First-principles data

- TlIn3Br4 (thallium indium bromide) (space group Cmmm): DFT (r2SCAN) volume 36.6 Å³/atom
- Tl4ICl3 (space group Cm): rVV10 volume 33.1 Å³/atom
- Cs2CdS2 (cesium cadmium sulfide) (space group Ibam): DFT-PBEsol volume 33.7 Å³/atom
- ordered Na0.5Li1.5O (space group Pn-3m): DFT-PBEsol volume 10.0 Å³/atom